Simulation summary

octafluorocyclobutane adsorbed on bare C54-TiSi2(001), coverage 0.64 per nm², intact by rev-vdW-DF2 (remark: the thin slab distorts; the surface is metastable, as it has a lower form; at best metastable, as a reacted form is lower in r2SCAN+rVV10) → shortest bond length between an F atom of the adsorbate and an Ti atom of the surface 2.47 angstrom
atomic F adsorbed on TiN(111), with a full layer of NH in the places of the next N, coverage 1.08 per nm² by vdW-DF2 (remark: an idealized termination; a bond of the surface opens) → shortest bond length between an F atom of the adsorbate and an Ti atom of the surface 1.82 angstrom